Computed values

Li3LuBi2 (I-42d) | r2SCAN | D_calc: 6.28 g/cc | cohesive energy per atom: 2.94 eV/atom